{"compound": "4H-carborundum", "system": "missing C atom paired with a Si antisite on the C site, 4H polytype, charge -1, spin 1/2, on the quasi-cubic site of C and the quasi-cubic site of C, about C1 symmetry, nucleus: C with 4 Si at 1.86 to 1.92 Å, 4.77 Å from the atom with the most spin", "method": "HSE", "isotropic ¹³C hyperfine coupling a [MHz]": 11.9, "axial ¹³C hyperfine coupling b (A∥ = a + 2b) [MHz]": 3.00, "net spin on the atom (in its Voronoi cell) [electrons]": 0.026, "net s spin on the atom (in its PAW sphere) [electrons]": 0.002, "net p spin on the atom (in its PAW sphere) [electrons]": 0.015}
{"compound": "diamond (carbon)", "system": "substitutional As, charge 0, spin 1/2, about C3v symmetry, nucleus: C with 4 C at 1.52 to 1.56 Å, 2.55 Å from the atom with the most spin, mean of 3 alike", "method": "PBEsol on HSE06 geometries", "remark": "the cell is far too small for this state", "isotropic ¹³C hyperfine coupling a [MHz]": 33.2, "axial ¹³C hyperfine coupling b (A∥ = a + 2b) [MHz]": -0.11, "net spin on the atom (in its Voronoi cell) [electrons]": 0.015}
{"compound": "Si (elemental silicon)", "system": "C interstitial defect paired with substitutional Ge, charge +1, spin 1/2, about Cs symmetry, nucleus: C with 3 Si at 1.77 to 1.85 Å, part of the defect and with the most spin", "method": "HSE", "remark": "sensitive to the k-mesh; rough, as it's sensitive to the k-mesh", "isotropic ¹³C hyperfine coupling a [MHz]": 58.9, "axial ¹³C hyperfine coupling b (A∥ = a + 2b) [MHz]": 50.3}
{"compound": "alpha-quartz SiO2", "space_group": "P3221", "system": "C on Si's site next to C on Si's site, charge +1, spin 1/2, about C1 symmetry, nucleus: C with 3 O at 1.20 to 1.34 Å, part of the defect, 2.62 Å from the atom with the most spin", "method": "r²SCAN on HSE06 geometries", "remark": "in a test radical the isotropic part was over 25% off the all-electron value", "isotropic ¹³C hyperfine coupling a [MHz]": -0.27, "axial ¹³C hyperfine coupling b (A∥ = a + 2b) [MHz]": 0.90}